Q: What does DFT (PBE) give for AgMg2InSe4 (space group Cm) (remark: doubtful: the gap is so narrow that the bands may be inverted)?
A: The hole eff. mass (directional harmonic avg.) is 0.733 m₀.

Task: estimate the DFT-LDA result for IrWO5 (space group I4mm) (remark: doubtful: it includes the strain energy of another functional's geometry).
Answer: heat of formation -1.43 eV atom⁻¹